crystal; space group; system; method; remark; result
(11-20) CaMg2AsSb surface; P3m1; film thickness 13.5 Å; MS-PBEl; doubtful: it includes the strain energy of another functional's geometry; specific surface energy 0.67 J/m2
Pd3Au2SnAs2; Cm; -; HSE06; doubtful: the cell and its end members may not have kept one structure; excess enthalpy over a mechanical mixture of Immm Au5SnAs2 and Immm Pd5SnAs2 -11.04 meV per atom
(110) SrPbSe2 surface; P4/mmm; film thickness 15.4 Å; HISS+SOC; doubtful: it includes the strain energy of another functional's geometry; specific surface energy 0.28 J/m2
Ca4AuZn; P4/mmm; neutral V(Au) center, relative to the pure elements, supercell of 24 atoms; PBEsol; -; energy of formation 1.78 eV
Mg2HgS3; Fdd2; -; PET-OMat-S (machine-learned potential); -; atomic volume 24.3 Å^3/atom
wurtzite GaP; P63mc; B(Ga) center, sublattice concentration 1/18; PBEsol; -; substitution energy E_sub 1.02 eV
Hf2CSn; R-3m; neutral V(Hf) center, simulation box of 28 atoms; r2SCAN; -; electronic DOS in a window of about ±0.4 eV centered on the Fermi energy 0.314 states/eV per atom
Y2Al3; Cmcm; -; PET-MAD-S 1.6 (machine-learned potential); -; atomic volume 22.7 Å^3/atom
(100) Y2Zn2Al surface; P4/mbm; film thickness 10.4 Å; PET-MAD-S 1.6 (machine-learned potential); -; specific surface energy 1.29 J/m2
Fe6Co5Pt; P-3m1; Al(Fe) center (next to 8 Co and 6 Fe), sublattice concentration 1/18; PBEsol; -; substitution energy E_sub -1.16 eV
SrMgAg; Pnma; -; PET-MAD-S 1.6 (machine-learned potential); -; atomic volume 27.8 Å^3/atom
NaCN4H3O; Pmma; sheet, 1-layer-thick film; HSE06+D3; -; "vertical height h between the lowest and highest atoms 5.034 Å; cell parameter a 5.899 Å; length of lattice vector b 6.122 Å"